RhLaGeO in P4/nmm by r²SCAN -> magnetization M 0.00 Bohr magnetons per atom
NaCu7Zn16Al8S32 in I-42m by B3LYP -> magnetization M 0.00 Bohr magnetons per atom
Mg$_5$CdS$_6$ (magnesium cadmium sulfide) in C2/m by r2SCAN+rVV10 -> magnetization M 0.00 Bohr magnetons per atom
ordered Sn$_{0.875}$Ge$_{0.125}$O$_2$ in Immm by r²SCAN -> magnetization M 0.00 Bohr magnetons per atom
Co$_3$Fe$_4$P$_6$O$_{24}$ in P$\bar{1}$ by r2SCAN+U -> magnetization M 0.00 Bohr magnetons per atom
La$_8$Sc$_7$RhO$_{24}$ (lanthanum scandium rhodium oxide) in P$\bar{1}$ by HSE -> magnetization M 0.00 Bohr magnetons per atom
rock-salt lanthanum monoselenide in Fm$\bar{3}$m by r²SCAN -> magnetization M 0.00 Bohr magnetons per atom
Sr$_2$PdZn intermetallic in R3m by r²SCAN -> magnetization M 0.00 Bohr magnetons per atom
HfTa$_2$C (hafnium tantalum carbide) in Cmmm by r2SCAN+rVV10 -> magnetization M 0.00 Bohr magnetons per atom
YNi$_3$Ge$_2$ (yttrium nickel germanide) in C2/m by r²SCAN (remark: the magnetic order is undecided) -> magnetization M 0.06 Bohr magnetons per atom
ThHf3N5 in Cmcm by r²SCAN -> magnetization M 0.00 Bohr magnetons per atom
AlGe (aluminum germanide) in P$\bar{1}$ by revTPSS -> magnetization M 0.00 Bohr magnetons per atom
NaHf$_2$N$_3$ (sodium hafnium nitride) in Cmcm by r²SCAN -> magnetization M 0.00 Bohr magnetons per atom
Zr$_4$CuSi (zirconium copper silicide) in P4/mcc by r²SCAN (remark: the magnetic order is undecided) -> magnetization M 0.11 Bohr magnetons per atom
Fr$_3$As$_2$Cl$_9$ in Pnma by r²SCAN -> magnetization M 0.00 Bohr magnetons per atom
Ga$_7$Fe$_8$NiTe$_8$O$_{48}$ in C2 by HSE (remark: the magnetic order is undecided) -> magnetization M 0.12 Bohr magnetons per atom
BaGe$_7$N$_{10}$ in Pc by r2SCAN+rVV10 -> magnetization M 0.00 Bohr magnetons per atom
PbLi$_2$GeS$_4$ in I$\bar{4}$2m by r2SCAN+rVV10 -> magnetization M 0.00 Bohr magnetons per atom
ScRhAl$_5$ intermetallic in P4/mmm by r²SCAN -> magnetization M 0.00 Bohr magnetons per atom
Y$_5$P$_4$S in I4/m by r2SCAN+rVV10 -> magnetization M 0.00 Bohr magnetons per atom
LaSc24In7S48 in R3 by r2SCANh -> magnetization M 0.00 Bohr magnetons per atom
Y$_2$TlTe (yttrium thallium telluride) in Cmcm by r2SCAN+rVV10 -> magnetization M 0.00 Bohr magnetons per atom
K$_3$Pt$_4$Tl$_4$ intermetallic in I$\bar{4}$3m by r2SCAN+rVV10 -> magnetization M 0.00 Bohr magnetons per atom
W$_{16}$Ba$_7$O$_{48}$Te in P1 by r2SCAN+U -> magnetization M 0.00 Bohr magnetons per atom